First-principles data

When ordered Sr$_{2}$FeW$_{0.5}$Mo$_{0.5}$O$_{6}$ [P$\bar{1}$] is calculated with r2SCAN+U shifted to the HSE06 gap, the 589 nm absorption coefficient due to k-conserving transitions is 7.2 per μm.